BN(ads) on Ru(10-15)
functional: rev-vdW-DF2
adsorbate net charge from Bader charge analysis: -0.65 e
work-function difference between the surface with and without the adsorbate, one adsorbate per 1.35 nm²: 0.12 eV
highest adsorbate normal-mode frequency (harmonic approximation): 1130 cm-1